H-covered Si(001)-2×1, strained by −1.5% in its plane, reaction GeH4(g) + H* → GeH3* + H2(g) (exchange with a surface group; the molecule's Ge atom gives one of its own H atoms to the leaving group, and takes the surface's) at a surface Si atom, 2.29 nm² supercell
functional: r2SCAN+rVV10
new Ge-Si bond length in the product: 2.37 Å
new Ge-H bond length in the product: 1.53 Å